First-principles data

Calculations on the decomposition of surface-bound CH<sub>2</sub>CHC to surface-bound CHCHC and hydrogen adatom on Ir(111) with rev-vdW-DF2 (remark: this method missed its lab check) yield an activation barrier relative to the adsorbed reactant of 0.71 eV.
With RPBE ΔSCF on r2SCAN+rVV10 geometries, we obtain for a C atom (in C10H24MoN3; bonded to 3 H and N; one of 2 alike) of reacted Mo(NtBu)2(NMe2)2 (split into C10H24MoN3 (on Mo) and C2H6N (on Mo)) on pristine molybdenum (110) substrate (coverage 0.65 per nm²) (remark: not checked against measurements; other products may be lower) a core-level C 1s binding-energy shift (relative to C bonded to 3 H and N in gaseous Mo(NtBu)2(NMe2)2, after adding the adsorbate-free surface's work function) of -0.78 eV.
Calculations on In on Ga's site next to a vacancy of N in wurtzite GaN in P63mc (net spin 0 μB at charge +3 and 1 μB at charge +2) with HISS (remark: such values missed their lab check) yield a PL FWHM (0 K, electron capture, initial charge +3) of 0.40 eV.
Calculations on aqueous [Mo(H2PO4)(H2O)5]²⁺ (octahedral, quartet, ligand bound by 1 phosphoryl O, protonated at phosphoryl O ×2; ligand, in any protonation state: phosphate) with ωB97M-V/SMD//B3LYP-D4 with 12 explicit outer waters yield a total intrinsic atomic orbital (IAO) charge on the outer waters of 0.81 e.
With HSE06 hybrid DFT, we obtain for a Gd-on-Si substitution in alpha-quartz silica in P3<sub>2</sub>21, no. 154 (remark: the carriers may be the host's own; a charge may not be stable; the host's gap may be too narrow; not checked against measurements; 4f levels left out) a trap level E<sub>t</sub> − E<sub>v</sub> (3+/+) of 0.41 eV and a trap depth E<sub>c</sub> − E<sub>t</sub> (3+/+) of 7.41 eV.
Calculations on the gas-phase reaction AsMe2(SMe) → AsMe2 + SMe with a collision-limit estimate on ωB97M(2)//PBE0-D3(BJ) (remark: not checked against measurements) yield a log10 of an upper bound on the high-pressure rate constant in s⁻¹ at 200 °C of -10.5, a log10 of an upper bound on the high-pressure rate constant in s⁻¹ at 300 °C of -5.6 and a log10 of an upper bound on the high-pressure rate constant in s⁻¹ at 400 °C of -2.1.
Calculations on gas-phase OH⁺ formation via e⁻ + SO<sub>2</sub>(OH) → SO<sub>2</sub> + OH⁺ + 2e⁻ with PBE0-D3(BJ)//ωB97X-D3(BJ) (remark: not checked against measurements) yield a thermodynamic threshold (T = 0 K) of 14.31 eV.
Calculations on an O atom (of a hydroxyl; neighbours Zn at 2.15 Å (which has 3 O), In at 2.18 Å (6 O), In at 2.37 Å (5 O); H at 0.977 Å; 0.98 Å from the defect) at interstitial H (charge -1; as a hydroxyl; nearest metals Ga at 2.4 Å, In at 2.5 Å, Zn at 2.5 Å, In at 2.8 Å and In at 2.8 Å) in amorphous InGaZnO4 (cooled at 270 K/ps) with r2SCAN meta-GGA (remark: such values missed their lab check; a learned potential made the glass; metals trap two of the electrons, and in HSE06 such forms are almost never as stable as charge +1; includes a lasting rearrangement of the glass; the sign means little, as η is near 1) yield a C_Q (e²qQ/h) of ¹⁷O of 4.36 MHz and an asymmetry η<sub>Q</sub> of the quadrupole coupling tensor of 0.96.